DFT results

Crystal  Symmetry  Theory  Formation energy per atom [eV per atom]
Rh9Cu6NaO18  C2/m, No. 12  r²SCAN  -0.87
CaB2C2  I4/mcm  r2SCAN+rVV10  -0.44
CaO4  I4/mmm, No. 139  r²SCAN  -1.17
ErSiBO5  P2_1/c, No. 14  r²SCAN  -3.26